First-principles data

Compound & Space group & Case & Theory & Remark & Result \\
\hline
m-ZrO2 & - & W_{Zr} defect, charge 0, spin 1, about C1 symmetry, nucleus: O with 1 W at 2.15 Å and 3 Zr at 2.16 to 2.27 Å, 2.15 Å from the atom with the most spin & r²SCAN on HSE06 geometries & in a test radical the isotropic part was over 25% off the all-electron value & a_iso(¹⁷O) -2.75 MHz; ¹⁷O anisotropic HFCC A_aniso (A∥ = A_iso + 2A_aniso) 1.92 MHz \\
β-Ga2O3 & - & Ge_{Ga}-Fe_{Ga} associate, charge 0, spin 2, on the Ga site with 4 O at a mean 1.84 Å and the Ga site with 6 O at a mean 2.00 Å, about C1 symmetry, nucleus: O with 3 Ga at 1.84 to 2.02 Å and 1 Fe at 2.19 Å, 2.19 Å from the atom with the most spin & hybrid DFT (HSE06) & - & a_iso(¹⁷O) -9.86 MHz; ¹⁷O anisotropic HFCC A_aniso (A∥ = A_iso + 2A_aniso) -1.89 MHz; spin density integrated over the atom's Voronoi cell 0.035 electrons; Ns↑ − Ns↓ in the atom's PAW sphere 0.004 electrons; Np↑ − Np↓ in the atom's PAW sphere 0.023 electrons \\
alpha-Al2O3 & R-3c & N on O's site next to Si on Al's site, charge -1, spin 1/2, about C1 symmetry, nucleus: O with 3 Al at 1.78 to 1.90 Å, 2.36 Å from the atom with the most spin & r²SCAN on HSE06 geometries & this charge is never the stable one; in a test radical the isotropic part was over 25% off the all-electron value & a_iso(¹⁷O) -77.7 MHz; ¹⁷O anisotropic HFCC A_aniso (A∥ = A_iso + 2A_aniso) -9.48 MHz \\
monoclinic HfO2 & No. 14 & N_{i}-Ti_{Hf} associate, charge +2, spin 1/2, about C1 symmetry, nucleus: O with 4 Hf at 2.08 to 2.26 Å, 2.46 Å from the atom with the most spin & r²SCAN on HSE06 geometries & in a test radical the isotropic part was over 25% off the all-electron value & a_iso(¹⁷O) -11.2 MHz; ¹⁷O anisotropic HFCC A_aniso (A∥ = A_iso + 2A_aniso) -3.08 MHz \\
B1 MgO & - & Cd_{Mg} defect, charge +1, spin 1/2, about D2h symmetry, nucleus: O with 6 Mg at 2.07 to 2.12 Å, 2.94 Å from the atom with the most spin, mean of 4 alike & PBEsol on HSE06 geometries & - & a_iso(¹⁷O) -0.42 MHz; ¹⁷O anisotropic HFCC A_aniso (A∥ = A_iso + 2A_aniso) -1.86 MHz; nuclear quadrupole coupling constant of ¹⁷O 0.14 MHz; spin density integrated over the atom's Voronoi cell 0.011 electrons \\
HfSiO4 & No. 141 & vanadium-on-Hf substitution, charge -1, spin 1, about Cs symmetry, nucleus: O with 1 Si at 1.62 Å, 1 V at 2.01 Å and 1 Hf at 2.20 Å, 2.01 Å from the atom with the most spin & PBEsol on HSE06 geometries & - & a_iso(¹⁷O) 6.90 MHz; ¹⁷O anisotropic HFCC A_aniso (A∥ = A_iso + 2A_aniso) -1.04 MHz; nuclear quadrupole coupling constant of ¹⁷O 2.93 MHz; spin density integrated over the atom's Voronoi cell 0.034 electrons \\
HfZrO4 & No. 7 & H_{i}-W_{Hf} associate, polar orthorhombic phase, Hf and Zr in alternate (001) planes, charge +1, spin 1, about C1 symmetry, nucleus: O with 1 W at 2.07 Å, 2 Zr at 2.15 to 2.28 Å and 1 Hf at 2.23 Å, 2.07 Å from the atom with the most spin & PBEsol on HSE06 geometries & - & a_iso(¹⁷O) 1.68 MHz; ¹⁷O anisotropic HFCC A_aniso (A∥ = A_iso + 2A_aniso) 2.16 MHz; spin density integrated over the atom's Voronoi cell 0.075 electrons \\
α-quartz SiO2 & - & Ga_{Si}-As_{Si} associate, charge +1, spin 1/2, about C1 symmetry, nucleus: O with 1 Si at 1.70 Å and 1 Ga at 1.94 Å, with the most spin & DD-PBE0 on HSE06 geometries & HSE06, which gave the structure, may spread the hole too far & a_iso(¹⁷O) -64.5 MHz; ¹⁷O anisotropic HFCC A_aniso (A∥ = A_iso + 2A_aniso) -137 MHz; nuclear quadrupole coupling constant of ¹⁷O -14.8 MHz; spin density integrated over the atom's Voronoi cell 0.923 electrons \\
C-type Y2O3 & - & H_{i}-Zr_{Y} associate, charge -1, spin 1/2, on the Y site with 6 O at a mean 2.28 Å, about C1 symmetry, nucleus: O with 1 Zr at 2.15 Å and 3 Y at 2.26 to 2.36 Å, 2.15 Å from the atom with the most spin & PBEsol on HSE06 geometries & - & a_iso(¹⁷O) -7.30 MHz; ¹⁷O anisotropic HFCC A_aniso (A∥ = A_iso + 2A_aniso) -3.14 MHz; nuclear quadrupole coupling constant of ¹⁷O -0.67 MHz; spin density integrated over the atom's Voronoi cell 0.054 electrons \\
hexagonal La2O3 & P-3m1 & Ge on La's site next to N on O's site, charge +3, spin 1/2, on the O site with 4 La at a mean 2.39 Å, about C1 symmetry, nucleus: O with 5 La at 2.42 to 2.99 Å, 3.08 Å from the atom with the most spin & DD-PBE0 on HSE06 geometries & - & a_iso(¹⁷O) -6.29 MHz; ¹⁷O anisotropic HFCC A_aniso (A∥ = A_iso + 2A_aniso) -4.60 MHz; nuclear quadrupole coupling constant of ¹⁷O 0.96 MHz; spin density integrated over the atom's Voronoi cell 0.027 electrons \\
ZrSiO4 & No. 141 & V_{O}-P_{Si} associate, charge 0, spin 1/2, about Cs symmetry, nucleus: O with 1 Si at 1.63 Å and 2 Zr at 2.12 to 2.28 Å, 5.77 Å from the atom with the most spin & r²SCAN on HSE06 geometries & in a test radical the isotropic part was over 25% off the all-electron value & a_iso(¹⁷O) -14.1 MHz; ¹⁷O anisotropic HFCC A_aniso (A∥ = A_iso + 2A_aniso) -0.79 MHz \\